DFT results

When an In atom (neighbours O at 2.11, 2.19, 2.19, 2.25, 2.30 and 2.44 Å; nearest metal In at 3.38 Å; 4.67 Å from the defect) at an O vacancy (charge +1; the missing O was bonded to 3 In; nearest metals In at 2.0 Å, In at 2.0 Å, In at 2.3 Å, Zn at 3.4 Å and Zn at 3.5 Å) in amorphous indium zinc oxide with an atomic In:Zn ratio of 5:1 is calculated with LAK on r²SCAN geometries (remark: not checked against measurements; a learned potential made the glass; it may ionize in a larger cell; the isotropic part lacks core polarization; this form is never the stable one in HSE06), the ¹¹⁵In Fermi contact hyperfine coupling is 82.0 MHz, the ¹¹⁵In A-tensor principal value (smallest by absolute value) is 80.0 MHz, the intermediate-magnitude principal value of the ¹¹⁵In hyperfine tensor is 81.0 MHz and the largest-magnitude principal value of the ¹¹⁵In hyperfine tensor is 84.0 MHz.
When an In atom (neighbours O at 2.02, 2.05, 2.10, 2.13 and 2.33 Å; nearest metal Ga at 3.04 Å; 5.16 Å from the defect) at an O vacancy (charge +1; the missing O was bonded to 1 In, 1 Ga and 2 Zn; nearest metals Zn at 1.8 Å, In at 2.0 Å, Zn at 2.3 Å, Ga at 2.5 Å and Zn at 3.2 Å) in a-In–Ga–Zn–O with cation ratio In:Ga:Zn = 1:1:2 is calculated with r2SCAN (remark: not checked against measurements; a learned potential made the glass; it may ionize in a larger cell; this method's Ga and In couplings were 30 to 70% too small in two measured radicals; the isotropic part lacks core polarization; this form is never the stable one in HSE06), the ¹¹⁵In Fermi contact hyperfine coupling is 106 MHz, the ¹¹⁵In A-tensor principal value (smallest by absolute value) is 104 MHz, the intermediate-magnitude principal value of the ¹¹⁵In hyperfine tensor is 104 MHz and the largest-magnitude principal value of the ¹¹⁵In hyperfine tensor is 110 MHz.